compound & symmetry & system & theory & remark & energy relative to the ordered P3m1 structure [meV atom⁻¹] \\
\hline
Al2N2TaTi3 & No. 187 & - & DFT-PBEsol & doubtful & 4.886 \\
As2Bi2Hf3Ti & No. 164 & P-3m1 chemical order, 50% hetero-pairs & hybrid DFT (HSE06) & doubtful: it includes the strain energy of another functional's geometry & 0.136 \\
C2Hf3ScTe2 & No. 164 & P-3m1 chemical order, 0% hetero-pairs & PET-MAD-S 1.6 (machine-learned potential) & - & 7.191 \\
ordered GaSb0.5As0.5 & No. 31 & - & DFT-PBEsol & - & -10.16 \\
BaInSrZn6 & No. 164 & P-3m1 chemical order, 0% hetero-pairs & BLYP & doubtful: it includes the strain energy of another functional's geometry & -3.160 \\
C2Hf3S2Ti & No. 164 & P-3m1 chemical order, 20% hetero-pairs & DFT (LDA) & doubtful: it includes the strain energy of another functional's geometry & -0.050 \\
Ti3VC2P2 & P-3m1 & - & hybrid DFT (HSE06) & doubtful: it includes the strain energy of another functional's geometry & 0.776 \\
N3TiVZr & No. 164 & P-3m1 chemical order, 33% hetero-pairs & optB86b-vdW & doubtful: it includes the strain energy of another functional's geometry & -2.633 \\
SSeW & No. 164 & - & PET-OMAD-S+D3(BJ) (machine-learned potential) & - & 3.212 \\